First-principles data

When the reaction Cl* + H* → HCl(g) (recombinative desorption) with one atom from each of two neighbouring top atoms that aren't dimerised (SiH-Cl and SiH-H) on otherwise H-covered Ge(001)-2×1, with its top layer of Si (2.56 nm² cell) is calculated with r²SCAN+rVV10 (remark: this method missed its lab check on barriers; a lower path may exist), the activation barrier is 2.12 eV and the reverse reaction barrier relative to the adsorbed product state is 1.22 eV. When ScIr3B (Pm-3m) (r2SCAN-relaxed structure) is calculated with HSE06 + Boltzmann transport with a constant mean free path (remark: the same calculation in r2SCAN missed its lab check), the ordinary R_H at 295 K (low-field limit, negative if electron-like) is -0.136 ×10⁻¹⁰ m³/C. When the gas-phase reaction PH2 → PH + H is calculated with CCSD(T)//PBE0-D3(BJ), the bond dissociation energy at 298 K (as an enthalpy) is 318.2 kJ mol⁻¹. When OH adsorbed on amorphous HfO2 with 6.7 OH per nm² (non-dissociative adsorption, θ = 0.84 nm⁻²) is calculated with r²SCAN+rVV10 (remark: one small patch, and a learned potential made the glass), the d_min(O_ads-Hf_surf) is 2.22 Å and the largest Δd(O-H) on adsorption is -0.011 Å. We ran rev-vdW-DF2 on the reaction SiHCH3* → SiCH3* + H* on Co(0001) and found that its length of the breaking Si-H bond in the transition state is 1.97 Å, its transition-state imaginary-mode wavenumber with immobile slab atoms, sign dropped is 207 cm^-1, its net charge on the adsorbate at the saddle point (Bader partitioning) is 0.35 e and its ZPE difference between transition state and initial state is -0.02 eV. We ran GGA-PBEsol on O-doped Σ9 (221)[1-10] symmetric tilt grain boundary in bcc Mo (areal solute density 1/0.89 nm⁻²) (remark: the same calculation in r2SCAN missed its lab check) and found that its energy change on moving the solute from an interstitial site in bulk Mo to the most stable segregation site is -2.80 eV. We ran GGA-PBEsol on layered hexagonal (held flat) AlN with In on 33.3% of the cation sites (clamped to the wurtzite phase's (0001) plane at +3% biaxial strain, one quasi-random Al32In16N48 cell) (remark: not checked against measurements) and found that its lattice constant a is 3.344 Å and its unit-cell dimension along the c axis is 4.658 Å. We ran GGA-PBEsol on the band of the umbrella of CH3 bonded to N (4 modes per cell) at the reacting site after the step Hf(NEtMe)4 → Hf(NEtMe)3* + NEtMe* on bare (0001)-oriented β-Si3N4 surface (1.5 nm² surface cell) (remark: such values missed their lab check in r2SCAN+rVV10; the product may have lower forms) and found that its intensity-weighted average harmonic wavenumber is 1357 cm^-1. We ran GGA-PBEsol on polar o-Hf0.5Zr0.5O2 with 3.12% of the cations replaced by Mg and 1.56% of the O sites left vacant as compensation ((111) thin film, 0% epitaxial strain, one Zr16Hf15MgO63 SQS supercell, lowest unconstrained path found for ferroelectric switching of 32 f.u.) (remark: not checked against measurements; its saddle is one of uniform reversal) and found that its ferroelectric switching barrier is 43.1 meV per formula unit. When the reaction SiOC(CH3)(CHC(CH3)(O))* → acac* + Si* on Ru(0001) (acac: acetylacetonate) is calculated with rev-vdW-DF2 (remark: this method missed its lab check), the barrier height from the adsorbed reactant to the transition state is 0.45 eV. We ran PBEsol on r²SCAN+rVV10 geometries on a zero-bias junction of w-GaN(0001) with O-terminated IrO2(101) on both sides (film thickness 8 cation planes, misfit strain taken up by rutile IrO2, no domain walls) (remark: the same calculation in HSE06 missed its lab check; the electrode is strained by up to 5.6%; an interface reacted; in GaN, electron barriers came out too high and hole barriers too low) and found that its Φ_n (P pointing away from the interface) is 0.50 eV, its Φ_n (P pointing toward the interface) is 1.10 eV, its hole barrier Φ_h at the interface with negative bound polarization charge is 1.42 eV and its φ_Bp at the interface where P points from the film into the electrode is 0.82 eV. We ran HSE06 on Ru(i) diffusion in hexagonal La2O3 (P-3m1) (path: the lowest for long-range travel within one plane, charge +1) (remark: not checked against measurements) and found that its diffusion energy barrier is 2.07 eV and its pressure derivative of the migration barrier, dE_m/dP is 14.9 Å³.